First-principles data

- PdAuCu2Sn2 (I4mm), (100) surface, 6.0 Å film: PET-OMAD-S (machine-learned potential) surface energy 1.03 J/m2